First-principles data

Within vdW-DF3-opt1, Sc2AsPS8 [P1, no. 1] is found to have an energy relative to the composition-weighted average of ScPS4 and ScAsS4 in their P-1 forms of 2.780 meV per atom.